DFT results

An In atom (bonded to 6 O; 2.64 Å from the defect) at interstitial H (charge +1; as a hydroxyl; nearest metals Zn at 2.5 Å, In at 2.6 Å, In at 2.6 Å, In at 2.7 Å and Ga at 2.9 Å) in amorphous InGaZnO4 with a low mass density of 5.53 g cm⁻³ was studied in HSE06 on r2SCAN geometries (remark: such values missed their lab check, which had only other elements; a learned potential made the glass), where its ¹¹⁵In quadrupole coupling C_Q (eQV_zz/h) equals 97 MHz.